First-principles data

At the PBE+D3(BJ) level, a two-dimensional crystal of rhombohedral I1 N1 Zr1 (space group R-3m, rhombohedral) (2L) shows a mh* (harmonic average over directions) of 0.466 m_e. According to vdW-DF, hexagonal Li1 Na3 S4 (space group P-6m2, hexagonal) has a mh* (harmonic average over directions) of 0.946 m_e. According to PBE, AlB5P5N (space group P31m) has a mh* (harmonic average over directions) of 0.384 m_e and a ΔH_mix relative to Al6P5N (P31m) and B6P5N (P31m) of 123.0 meV/atom. At the SCAN level, tetragonal H4 Li2 Pd1 (space group I4/mmm, tetragonal) shows a mh* (harmonic average over directions) of 1.432 m_e. According to PBEsol, orthorhombic Bi1 Nb1 O4 (space group Pmn21, orthorhombic) has a mh* (harmonic average over directions) of 1.482 m_e. At the r²SCAN level, trigonal Al3 B1 Ga5 N12 Sc3 (space group P31m, trigonal) shows a mh* (harmonic average over directions) of 0.753 m_e and a ΔH_mix relative to ScGa2AlN4 (P3m1) and ScB2AlN4 (P3m1) of -1.839 meV/atom. According to LAK, rhombohedral S1 Se1 W1 (space group R3m, rhombohedral) has a mh* (harmonic average over directions) of 0.636 m_e. At the PBE+U level, Na3AgO2 (space group R-3c) (remark: doubtful) shows a mh* (harmonic average over directions) of 2.721 m_e. According to PBEsol, orthorhombic Cl3 Cs2 I3 Sn1 (space group Fmm2, orthorhombic) has a mh* (harmonic average over directions) of 0.796 m_e. According to PBEsol, sulvanite-type Cu3NbS4 (space group P-43m) has a mh* (harmonic average over directions) of 0.748 m_e. At the PBE+D3(BJ) level, orthorhombic Br8 Cd1 Hg3 (space group Pmm2, orthorhombic) shows a mh* (harmonic average over directions) of 0.662 m_e. According to r²SCAN, triclinic Ag4 O3 S5 Si2 Zn2 (space group P1, triclinic) has a mh* (harmonic average over directions) of 1.274 m_e and a ΔH_mix relative to Ag2ZnSiO4 (Pc) and Ag2ZnSiS4 (Pc) of 9.356 meV/atom. According to PBEsol, Sc2InAlGaN5 (space group Imm2) has a mh* (harmonic average over directions) of 0.473 m_e and a frequency of the highest optical mode at Γ in the computed cell of 663.1 cm^-1. According to PBEsol, monoclinic S4 Se3 Te1 Zn8 (space group Pm, monoclinic) has a mh* (harmonic average over directions) of 0.305 m_e. At the PBE+D3(BJ) level, a sheet of BiSbTe3 (space group C2/m) (1 layer) shows a mh* (harmonic average over directions) of 0.497 m_e. According to LAK, Sr3AsBr3 (space group Pm-3m) has a mh* (harmonic average over directions) of 0.446 m_e.